Relaxed structures from a DFT study of the etch step (*Ge)3GeCl + H2O(g) → (*Ge)2GeCl(OH) + *GeH (H2O breaking the Ge-Ge back bond) on Ge(111), with one H on each top Ge atom

They can include metastable forms and reference structures, such as a clean host or a free molecule. Learned potentials proposed many of the starting structures, and made any amorphous part.

A slab (ClGe54H17), relaxed in r2SCAN+rVV10 with the first 27 atoms held:
72
Lattice="11.9997 0 0 -5.9999 10.3921 0 0 0 22.5" pbc="T T F"
H 0 0 6
H 4 0 6
H 8 0 6
H -2 3.464 6
H 2 3.464 6
H 6 3.464 6
H -4 6.928 6
H 0 6.928 6
H 4 6.928 6
Ge 0 0 7.541
Ge 4 0 7.541
Ge 8 0 7.541
Ge -2 3.464 7.541
Ge 2 3.464 7.541
Ge 6 3.464 7.541
Ge -4 6.928 7.541
Ge 0 6.928 7.541
Ge 4 6.928 7.541
Ge 0 2.309 8.358
Ge 4 2.309 8.358
Ge 8 2.309 8.358
Ge -2 5.773 8.358
Ge 2 5.773 8.358
Ge 6 5.773 8.358
Ge -4 9.237 8.358
Ge 0 9.237 8.358
Ge 4 9.237 8.358
Ge 0.003 2.308 10.794
Ge 4.002 2.305 10.794
Ge 8.001 2.306 10.795
Ge -1.997 5.769 10.795
Ge 2.001 5.773 10.792
Ge 6.007 5.77 10.793
Ge -3.993 9.24 10.792
Ge 0.001 9.238 10.793
Ge 4.004 9.236 10.794
Ge 2.003 1.155 11.617
Ge 6.005 1.153 11.615
Ge 10.004 1.152 11.613
Ge 0.006 4.616 11.615
Ge 4.004 4.616 11.601
Ge 8.006 4.615 11.617
Ge -1.994 8.078 11.614
Ge 2.003 8.082 11.606
Ge 6.009 8.08 11.603
Ge 4.006 4.587 14.044
Ge 1.983 8.094 14.049
Ge 6.031 8.093 14.045
Ge 2.008 1.153 14.058
Ge 6.007 1.151 14.056
Ge 10.006 1.151 14.055
Ge 0.008 4.614 14.056
Ge 8.007 4.616 14.057
Ge -1.992 8.079 14.056
Ge 0.008 0.003 14.845
Ge 8.009 0.002 14.847
Ge -1.992 3.461 14.839
Ge 2.003 3.458 14.849
Ge 6.013 3.456 14.846
Ge -3.986 6.921 14.849
Ge 0.003 6.92 14.847
Ge 4.008 6.923 14.755
Ge -1.992 10.387 14.841
H -1.988 3.46 16.381
H 2.012 3.457 16.389
H 6.009 3.455 16.386
H -3.987 6.925 16.388
H 0.006 6.924 16.387
H -5.987 10.389 16.385
H -1.988 10.384 16.382
H 2.006 10.39 16.386
Cl 4.016 6.918 16.957

A slab (ClGe54H17), relaxed in r2SCAN+rVV10 with the first 27 atoms held:
72
Lattice="11.9997 0 0 -5.9999 10.3921 0 0 0 27.5" pbc="T T F"
H 0 0 6
H 4 0 6
H 8 0 6
H -2 3.464 6
H 2 3.464 6
H 6 3.464 6
H -4 6.928 6
H 0 6.928 6
H 4 6.928 6
Ge 0 0 7.541
Ge 4 0 7.541
Ge 8 0 7.541
Ge -2 3.464 7.541
Ge 2 3.464 7.541
Ge 6 3.464 7.541
Ge -4 6.928 7.541
Ge 0 6.928 7.541
Ge 4 6.928 7.541
Ge 0 2.309 8.358
Ge 4 2.309 8.358
Ge 8 2.309 8.358
Ge -2 5.773 8.358
Ge 2 5.773 8.358
Ge 6 5.773 8.358
Ge -4 9.237 8.358
Ge 0 9.237 8.358
Ge 4 9.237 8.358
Ge 0.002 2.308 10.795
Ge 4.002 2.304 10.793
Ge 8.002 2.308 10.795
Ge -1.998 5.771 10.795
Ge 2.001 5.771 10.794
Ge 6.004 5.771 10.794
Ge -3.994 9.239 10.793
Ge -0.002 9.239 10.793
Ge 4.002 9.238 10.794
Ge 2.003 1.153 11.616
Ge 6.004 1.153 11.614
Ge 10.004 1.153 11.614
Ge 0.004 4.616 11.614
Ge 4.004 4.614 11.604
Ge 8.004 4.616 11.614
Ge -1.996 8.079 11.614
Ge 2.001 8.082 11.606
Ge 6.007 8.082 11.605
Ge 4.006 4.589 14.047
Ge 1.982 8.094 14.048
Ge 6.028 8.093 14.047
Ge 2.004 1.152 14.056
Ge 6.005 1.152 14.054
Ge 10.005 1.151 14.054
Ge 0.006 4.616 14.054
Ge 8.005 4.615 14.054
Ge -1.995 8.079 14.054
Ge 0.005 0.002 14.846
Ge 8.007 0.003 14.844
Ge -1.993 3.46 14.837
Ge 2.001 3.459 14.845
Ge 6.012 3.458 14.844
Ge -3.988 6.92 14.844
Ge 0.001 6.921 14.844
Ge 4.006 6.925 14.753
Ge -1.994 10.388 14.836
H -1.99 3.459 16.378
H 2.009 3.458 16.384
H 6.008 3.455 16.384
H -3.987 6.925 16.383
H 0.005 6.925 16.383
H -5.989 10.387 16.385
H -1.99 10.386 16.378
H 2.005 10.389 16.384
Cl 4.01 6.921 16.953

A slab (ClGe54H19O), relaxed in r2SCAN+rVV10 with the first 27 atoms held:
75
Lattice="11.9997 0 0 -5.9999 10.3921 0 0 0 27.5" pbc="T T F"
H 0 0 6
H 4 0 6
H 8 0 6
H -2 3.464 6
H 2 3.464 6
H 6 3.464 6
H -4 6.928 6
H 0 6.928 6
H 4 6.928 6
Ge 0 0 7.541
Ge 4 0 7.541
Ge 8 0 7.541
Ge -2 3.464 7.541
Ge 2 3.464 7.541
Ge 6 3.464 7.541
Ge -4 6.928 7.541
Ge 0 6.928 7.541
Ge 4 6.928 7.541
Ge 0 2.309 8.358
Ge 4 2.309 8.358
Ge 8 2.309 8.358
Ge -2 5.773 8.358
Ge 2 5.773 8.358
Ge 6 5.773 8.358
Ge -4 9.237 8.358
Ge 0 9.237 8.358
Ge 4 9.237 8.358
Ge 0.002 2.308 10.795
Ge 4.002 2.303 10.793
Ge 8.002 2.311 10.796
Ge -2.001 5.77 10.796
Ge 2 5.769 10.795
Ge 6.005 5.77 10.796
Ge -3.994 9.238 10.793
Ge -0.002 9.238 10.79
Ge 4.003 9.239 10.795
Ge 2.002 1.153 11.616
Ge 6.005 1.152 11.61
Ge 10.003 1.154 11.615
Ge 0.001 4.616 11.615
Ge 4.004 4.613 11.605
Ge 8.003 4.616 11.627
Ge -1.996 8.079 11.611
Ge 2.001 8.081 11.601
Ge 6.005 8.081 11.605
Ge 6.003 1.152 14.048
Ge 4.009 4.579 14.049
Ge -1.997 8.079 14.048
Ge 1.978 8.094 14.043
Ge 6.038 8.093 14.049
Ge 2.004 1.151 14.057
Ge 10.003 1.154 14.055
Ge 0.001 4.614 14.055
Ge 8 4.617 14.072
Ge 4.007 6.923 14.732
Ge 0.003 0.003 14.845
Ge 8.005 0.003 14.841
Ge -1.996 3.461 14.846
Ge 1.998 3.458 14.844
Ge -0.001 6.921 14.841
Ge -1.992 10.386 14.833
Ge 6.011 3.448 14.858
Ge -3.981 6.924 14.857
H 5.992 3.43 16.392
H -1.985 3.454 16.386
H 2.008 3.456 16.384
H -3.976 6.948 16.391
H 0.005 6.929 16.38
H -5.99 10.387 16.385
H -1.987 10.384 16.374
H 2 10.386 16.381
Cl 3.973 6.943 16.96
H 5.927 5.802 17.796
O 6.726 5.334 18.07
H 6.72 5.39 19.029

A slab (ClGe54H19O), relaxed in r2SCAN+rVV10 with the first 27 atoms held:
75
Lattice="11.9997 0 0 -5.9999 10.3921 0 0 0 27.5" pbc="T T F"
H 0 0 6
H 4 0 6
H 8 0 6
H -2 3.464 6
H 2 3.464 6
H 6 3.464 6
H -4 6.928 6
H 0 6.928 6
H 4 6.928 6
Ge 0 0 7.541
Ge 4 0 7.541
Ge 8 0 7.541
Ge -2 3.464 7.541
Ge 2 3.464 7.541
Ge 6 3.464 7.541
Ge -4 6.928 7.541
Ge 0 6.928 7.541
Ge 4 6.928 7.541
Ge 0 2.309 8.358
Ge 4 2.309 8.358
Ge 8 2.309 8.358
Ge -2 5.773 8.358
Ge 2 5.773 8.358
Ge 6 5.773 8.358
Ge -4 9.237 8.358
Ge 0 9.237 8.358
Ge 4 9.237 8.358
Ge 0.003 2.311 10.795
Ge 4.002 2.303 10.793
Ge 8.003 2.308 10.795
Ge -1.995 5.77 10.795
Ge 1.999 5.77 10.795
Ge 6.005 5.77 10.794
Ge -3.994 9.238 10.79
Ge -0.002 9.239 10.793
Ge 4.002 9.239 10.794
Ge 2.002 1.152 11.611
Ge 6.005 1.153 11.614
Ge 10.005 1.154 11.615
Ge 0.004 4.616 11.625
Ge 4.003 4.614 11.604
Ge 8.006 4.616 11.615
Ge -1.997 8.079 11.61
Ge 2.001 8.082 11.605
Ge 6.006 8.082 11.6
Ge 2.005 1.151 14.049
Ge 4.002 4.579 14.048
Ge -1.994 8.08 14.048
Ge 1.972 8.095 14.048
Ge 6.032 8.094 14.041
Ge 6.004 1.151 14.055
Ge 10.006 1.156 14.055
Ge 0.01 4.618 14.069
Ge 8.011 4.613 14.055
Ge 4.005 6.923 14.728
Ge 0.006 0.002 14.841
Ge 8.009 0.004 14.843
Ge -1.988 3.462 14.847
Ge 6.015 3.458 14.843
Ge -3.987 6.92 14.84
Ge -1.996 10.387 14.834
Ge 2.001 3.449 14.854
Ge -0.006 6.925 14.855
H 2.022 3.435 16.389
H -1.993 3.457 16.387
H 6.01 3.454 16.383
H -3.989 6.929 16.38
H -0.007 6.947 16.389
H -5.985 10.383 16.381
H -1.994 10.385 16.374
H 2.006 10.389 16.383
Cl 4.041 6.942 16.955
H 2.06 5.832 17.761
O 1.272 5.378 18.086
H 1.401 5.337 19.037

A slab (ClGe54H19O), relaxed in r2SCAN+rVV10 with the first 27 atoms held:
75
Lattice="11.9997 0 0 -5.9999 10.3921 0 0 0 27.5" pbc="T T F"
H 0 0 6
H 4 0 6
H 8 0 6
H -2 3.464 6
H 2 3.464 6
H 6 3.464 6
H -4 6.928 6
H 0 6.928 6
H 4 6.928 6
Ge 0 0 7.541
Ge 4 0 7.541
Ge 8 0 7.541
Ge -2 3.464 7.541
Ge 2 3.464 7.541
Ge 6 3.464 7.541
Ge -4 6.928 7.541
Ge 0 6.928 7.541
Ge 4 6.928 7.541
Ge 0 2.309 8.358
Ge 4 2.309 8.358
Ge 8 2.309 8.358
Ge -2 5.773 8.358
Ge 2 5.773 8.358
Ge 6 5.773 8.358
Ge -4 9.237 8.358
Ge 0 9.237 8.358
Ge 4 9.237 8.358
Ge 3.999 2.24 10.742
Ge -0.005 2.32 10.794
Ge 8.008 2.32 10.793
Ge -1.999 5.784 10.795
Ge 2.009 5.772 10.797
Ge 5.991 5.768 10.797
Ge -4.026 9.213 10.812
Ge 0.026 9.216 10.811
Ge 4.001 9.249 10.814
Ge 4.001 4.532 11.486
Ge 1.992 1.146 11.58
Ge 6.011 1.149 11.579
Ge 10.003 1.168 11.635
Ge 0.003 4.632 11.612
Ge 8.002 4.631 11.612
Ge -1.998 8.092 11.617
Ge 2.039 8.07 11.689
Ge 5.964 8.067 11.691
Ge 4.007 4.515 13.881
Ge 2.026 1.236 14
Ge 5.981 1.233 13.999
H 4.009 6.067 13.973
Ge 10.003 1.194 14.081
Ge 0 4.668 14.052
Ge 8.01 4.667 14.053
Ge -1.995 8.134 14.056
Ge 1.963 8.178 14.167
Ge 6.049 8.18 14.169
Ge 4.004 0.066 14.808
Ge -1.994 3.509 14.842
Ge 2.012 3.529 14.81
Ge 6.001 3.524 14.809
Ge 0.064 0.126 14.854
Ge 7.945 0.124 14.852
Ge -3.967 6.963 14.879
Ge -0.021 6.964 14.879
Ge 4.006 7.497 15.387
H 4.008 0.081 16.349
H 2.087 3.504 16.343
H 5.927 3.5 16.342
H 0.159 0.217 16.382
H 7.852 0.217 16.38
H -1.992 3.516 16.383
O 4.005 5.975 16.351
H -3.917 6.926 16.418
H -0.065 6.927 16.418
Cl 4.001 8.819 17.201
H 4.004 6.218 17.285
